Computed values

HSE06 gives MgLiCsS$_{2}$ (space group No. 12) a lowest optical phonon at the zone centre (negative if imaginary) of 40.71 cm⁻¹.
PBEsol+DMFT predicts that Co$_{4}$Si$_{3}$Ge$_{5}$ (space group No. 215) has a largest lasting moment of a d shell in the paramagnet of 0.044 μB, a largest instantaneous moment of a d shell of 1.300 μB and a mass enhancement of the quasiparticles of 1.143.
r²SCAN gives Bi$_{2}$ZrCu$_{2}$ (space group No. 164) a density of 8.784 g/cm³, a mean distance to the nearest neighbour of 2.724 Å, a lattice constant a of 4.376 Å, a lattice constant c of 7.252 Å and a mean distance from the Bi site to its 7 nearest neighbours of 2.996 Å.
HSE06 predicts that Sn$_{2}$Pb$_{2}$Se$_{2}$TeS (space group No. 8) (-1.6% [010] uniaxial strain) has a lattice constant b of 4.261 Å.
r²SCAN predicts that Sc$_{2}$HgSe$_{4}$ (space group No. 111) has a hole mass (harmonic mean over directions) of 1.375 m_e.
HSE06 predicts that VSb$_{2}$ (space group No. 140) (-2% isotropic strain within the (110) plane) has a lowest optical phonon at the zone centre (negative if imaginary) of 125.6 cm⁻¹.
SG4 predicts that ZnCuCa$_{4}$ (space group No. 123) (at the lattice parameters of Ca$_{4}$AuZn) has a density of states within about 0.2 eV of the Fermi level of 0.959 states/eV per atom.
r2SCAN-L predicts that TaWZr2C4 (space group Pmm2) has a density of states within about 0.2 eV of the Fermi level of 0.691 states/eV per atom.